Calculated properties

r2SCAN on r2SCAN+rVV10 geometries run on t-Hf0.5Zr0.5O2 (101) slab in vacuum (P42/nmc, 5 cation layers), Miller indices referred to a 3.6 × 3.6 × 5.2 Å cell, alternating Hf and Zr planes, 1 HCl adsorbed per 45 Å² cell on each surface (remark: not checked against measurements) finished: surface energy γ (mean of both faces, relative to the crystal and free HCl at 0 K) = 0.56 J m-2, formation energy relative to monoclinic P21/c bulk and gas-phase HCl at 0 K = 271.7 meV per cation, parent-crystal ΔE vs. bulk monoclinic (P21/c) = 114.1 meV per cation, [E(slab + n HCl) − E(bare slab) − n E(HCl)]/n = -2.015 eV
LDA on r2SCAN+rVV10 geometries run on a free-standing (111) film of 3 cation layers cut from polar orthorhombic (Pca21) ZrO2, polar axis c, with 1 × (OH⁻ added on the positive face and H⁺ added on the negative face) per 46 Å² cell (remark: not checked against measurements) finished: surface energy γ (mean of both faces, relative to the crystal and free H2O at 0 K) = 1.10 J m-2, formation energy relative to monoclinic P21/c bulk and gas-phase H2O at 0 K = 564.5 meV per cation, parent-crystal ΔE vs. bulk monoclinic (P21/c) = 40.1 meV per cation, ΔE per surface charge pair added by H2O uptake, vs. the bare slab (negative if favorable) = -2.053 eV
LDA on r2SCAN+rVV10 geometries run on t-HfO2 (101) slab in vacuum (P42/nmc, 6 cation layers), Miller indices referred to a 3.6 × 3.6 × 5.2 Å cell, clean surface (remark: not checked against measurements) finished: surface energy γ (mean of both faces) = 1.47 J m-2, relative energy ΔE referenced to monoclinic P21/c bulk = 457.3 meV per cation, parent-crystal ΔE vs. bulk monoclinic (P21/c) = 114.6 meV per cation, magnitude of the vacuum-level step across the film = 0.00 eV